DFT results

Crystal, Space group, Case, Method, Remark, Result
Na5H4F, R-3m, "neutral H interstitial, 30-atom cell, from the pure elements", DFT (LDA), doubtful: it includes the strain energy of another functional's geometry, formation enthalpy 1.60 eV
Sn2Cd3MgO6, Pm, "neutral Vac_Sn center (site 1 of 2), supercell of 24 atoms", HSE06+D3, -, average outward movement of the atoms coordinating the defect site 0.223 angstrom; maximum atomic displacement in the host lattice 0.585 angstrom
ordered In0.4Ga0.6P, I-4m2, "neutral Vac_Ga center (site 2 of 2), supercell of 30 atoms", DFT (r2SCAN), -, net spin magnetisation per cell 2.925 Bohr magnetons; largest on-site spin moment 0.343 Bohr magnetons
SnAu2BaSb, I-4m2, -, PET-OMAD-S (machine-learned potential), -, heat of formation -0.58 eV per atom
YZrGe, P4/nmm, "(100) surface, 4.1 Å film", hybrid DFT (HSE06), -, calculated band-gap energy 0.00 eV
Ga4Co2Hf3, P3, "neutral Vac_Ga center (9-fold site), supercell of 27 atoms", r2SCAN+SOC, -, electronic density of states near the Fermi level (within about 0.4 eV) 0.510 states/eV per atom
Ni3YSi2, P63/mmc, "La_Y center, x_La = 16.7%", vdW-DF3-opt1, "doubtful: differences from other cells or methods may come from unequal k-meshes, smearings or other settings", electronic density of states near the Fermi level (within about 0.4 eV) 0.596 states/eV per atom
pyrite-type PbO2, -, "Mg_Pb center, x_Mg = 25%", DFT (LDA), -, net spin magnetisation per cell 2 Bohr magnetons; largest on-site spin moment 0.203 Bohr magnetons